Simulation summary

Within HSE06 on r2SCAN+rVV10 geometries, a free-standing (001) film of 6 cation layers cut from monoclinic (P21/c) ZrO2 (with 1 × (O added as a peroxide) on each face per 27 Å² cell) (remark: not checked against measurements; the k-mesh can miss a band edge) is found to have an average ionization potential of the two surfaces of 7.88 eV, an E_vac − E_CBM averaged over both faces of 2.83 eV and a theoretical band-gap energy (counting any surface states) of 5.06 eV.
a free-standing (100) slab of polar orthorhombic (Pca21) HfO2 with 6 cation layers (polar axis c, with 1 × (3 O replaced by 2 N) on each face per 25 Å² cell) was studied in r2SCAN+rVV10 (remark: the same calculation in HSE06 missed its lab check; the k-mesh can miss a band edge), where its ionisation potential from the bulk valence band maximum averaged over the two faces equals 7.86 eV.
Within one-shot HSE06 on r2SCAN+rVV10 orbitals and geometries, a free-standing (010) slab of polar orthorhombic (Pca21) Hf0.5Zr0.5O2 with 8 cation layers (polar axis c, Hf and Zr in alternate planes, bare) (remark: not checked against measurements; the k-mesh can miss a band edge) is found to have an average ionization potential of the two surfaces of 8.14 eV, an E_vac − E_CBM averaged over both faces of 2.79 eV and a theoretical band-gap energy (counting any surface states) of 5.35 eV.